Simulation summary

revTPSS predicts that Ge1 Mo2 Si5 W1 in Cm, no. 8 (remark: doubtful: it includes the strain energy of another functional's geometry) has an E_f of -0.5 eV atom⁻¹.
SevenNet-0 (machine-learned potential) gives O6 Ru1 Sn1 Sr2 in P4/mcc, no. 124 an E_f of -2.0 eV atom⁻¹.
hybrid DFT (HSE06) predicts that a 2D slab of Bi1 Br6 In1 (under an in-plane biaxial strain of +1.2%) has a calculated bandgap energy of 4.0 eV.
DFT-PBEsol gives Hf2 Ni2 Si3 Ta1 in Cm, no. 8 (-0.8% (001) biaxial strain) a lattice constant a of 9.507 Å, a b lattice parameter of 3.749 Å, a unit-cell edge length c of 12.80 Å, a calculated density of 10.77 g cm⁻³, a mean distance to the closest neighbouring atom of 2.401 Å and a minimum distance from Ta to its nearest neighbors of 2.624 Å.
PBE+rVV10L gives Mn2CuAl in Pmmm (+0.75% shear strain between [010] and [100]) a density of states N(E) averaged over approximately EF ± 0.2 eV of 0.793 states/eV per atom, a ⟨vF⟩ of 3.188 10⁵ m/s, a spin polarization ratio near the Fermi energy of -35.27 % and a largest local magnetic moment (spin contribution) of 2.640 Bohr magnetons.
DFT (LDA) predicts that Cd1 O6 Zn5 in Cm, no. 8 (+1.6% axial strain in the [001] direction) has a calculated min. direct gap of 0.548 eV.
DFT-PBE predicts that Ag1 Mo5 in P2/m, no. 10 (-2% axial strain in the [001] direction) has a density of states N(E) averaged over approximately EF ± 0.2 eV of 0.622 states/eV per atom, an energy relative to the unstrained structure of 3.367 meV per atom and a uniaxial stress (+ tensile, − compressive) of -3.309 GPa.
DFT-PBEsol gives Cd1 O6 Ta1 V1 in P-1, no. 2 (P-1 ordering, 67% unlike pairs) (remark: doubtful) a CBM effective mass of 2.96 m₀.
revPBE predicts that iron(II) oxide (FeO) in Fm-3m, no. 225 has a magnetization M of 2.0 μB/atom.
SevenNet-l3i5+D3(BJ) (machine-learned potential) gives Ba1 Hf1 O6 Sr1 Zr1 in Pmmm, no. 47 (at 2.5 gigapascals) an atomic volume of 14 Å³ per atom.
DFT (r2SCAN) gives Ge2 N4 Si1 in Cc, no. 9 (-3% axial strain in the [010] direction) an atomic volume of 11 Å³ per atom.
DFT-PBE predicts that AlInO3 in R-3c (on the lattice of ScInO3) has a CBM effective mass of 0.16 m₀.
HSE06@PBE gives As1 B1 O3 Sr3 in P63/mmc, no. 194 a calculated bandgap energy of 2.7 eV.
Tersoff (force field) predicts that Ge1 Si1 in P21/m, no. 11 (-1.2% (001) biaxial strain) has a frequency of the lowest Γ-point optical mode (negative values denote imaginary frequencies) of 126.1 1/cm.
In experiments on ZnS (phase not stated), the density is 4.079 g/cm³ (300 K). DFT-PBE gives zinc sulfide (ZnS) in P3m1, no. 156 a lattice constant a of 3.850 Å, a unit-cell edge length c of 50.33 Å, a calculated density of 4.007 g cm⁻³, a mean distance to the closest neighbouring atom of 2.358 Å, a minimum distance from S to its nearest neighbors of 2.357 Å and a largest S–ligand distance in the first coordination shell of 2.362 Å.
WC gives hcp yttrium in P63/mmc, no. 194 (at 4 gigapascals) a density of states N(E) averaged over approximately EF ± 0.2 eV of 1.915 states/eV per atom and a ⟨vF⟩ of 2.596 10⁵ m/s.